Calculated properties

Crystal; Symmetry; System; Functional; Remark; r2SCAN dissociative adsorption energy of NH₃ (adjacent fragments) [eV]
Y₂Hf₃CN₄; R-3m; (10-110) face; r2SCAN meta-GGA; on (1 0 −1 10), N next to Y, H to N; -1.00
barium calcium arsenide (Ba₃Ca₂As₃); P6₃/mcm; (0001) face; r2SCAN meta-GGA; on (0001), N next to Ba and Ca, H to As and Ba; -0.83
dicalcium cuprate (Ca₂CuO₃); Immm; (001) face; r2SCAN meta-GGA; on (001), nearest to Ca and O; -0.17
CrB-type niobium monoboride; -; (111) face; r2SCAN meta-GGA; on (111), nearest to B and Nb; -1.78
HfTi₂TaC₃N; R3m; (01-18) face; r2SCAN meta-GGA; on the second side of (01−18), N next to Hf, H to C; -0.95
Sc₂CSe; R-3m; (10-14) face; r2SCAN meta-GGA; on (10−14), N next to Sc, H to C; -1.06
Ce3Ni3Sb4; I-43d; (110) surface; r2SCAN meta-GGA; on (110), next to Ce and Ni; -0.81
intermetallic Mn₃Fe; Pmmm; (110) face; r2SCAN meta-GGA; on (110), N next to Mn, H to Fe and Mn; -1.79
LaZr₃C₂N₂; R-3m; (0001) face; r2SCAN meta-GGA; on (0001), nearest to La and N; -1.68
La2Th3CN4; R-3m; (10-110) surface; r2SCAN meta-GGA; on (1 0 −1 10), N next to La and Th, H to N; -1.08
ZrNb2C3; Immm; (010) surface; r2SCAN meta-GGA; on (010), N next to Zr, H to C; -0.14
barium strontium germanide (BaSrGe); Pnma; (100) face; r2SCAN meta-GGA; on (100), N next to Ba and Sr, H to Ge; -1.11
Nd₅NSe₄; C2/m; (10-1) face; r2SCAN meta-GGA; on (10−1), N next to Nd, H to N; -1.07
B20 MnSi; P213; (100) surface; r2SCAN meta-GGA; on (100), N next to Mn, H to Si; -0.10
Li4SrO; P4/nmm; (001) surface; r2SCAN meta-GGA; on the SrO side of (001), N next to Sr, H to O; -0.31
Heusler Co₂TiSn; -; (110) face; r2SCAN meta-GGA; on (110), nearest to Co and Ti; -1.34
GaAl3As4; P-43m; (110) surface; r2SCAN meta-GGA; on (110), N next to Al and Ga, H to As; -2.71
hafnium zirconium carbide (HfZr₃C₄); Pm-3m; (100) face; r2SCAN meta-GGA; on the HfZrC2 side of (100), N next to Hf, H to C; -0.52
barium zinc oxide (Ba₄Zn₂O); P4/mmm; (001) face; r2SCAN meta-GGA; on the BaO side of (001), N next to Ba, H to O; -0.51
barium cadmium oxide (BaCdO); P4/nmm; (110) face; r2SCAN meta-GGA; on (110), N next to Ba, H to O; -0.26
uranium hafnium carbide (UHf₃C₄); Pmmm; (201) face; r2SCAN meta-GGA; on (201), N next to U, H to C; -0.74
LaZr₄C₂N₃; R-3m; (10-110) face; r2SCAN meta-GGA; on (1 0 −1 10), N next to La, H to N; -1.43
yttrium nickel germanide (YNi₄Ge); P6₂22; (10-10) face; r2SCAN meta-GGA; on the Y3Ni2Ge side of (10−10), N next to Y, H to Ni and Y; -2.57
intermetallic ScCu₁₄Al; Pmm2; (010) face; r2SCAN meta-GGA; on the ScCu7 side of (010), next to Cu and Sc; -1.44
CaHf₄CN₄; R-3m; (10-110) face; r2SCAN meta-GGA; on (1 0 −1 10), N next to Ca, H to N; -0.84
HfNb₈WC₈H₂; Cm; (010) face; r2SCAN meta-GGA; on (010), N next to Hf and Nb, H to C; -0.63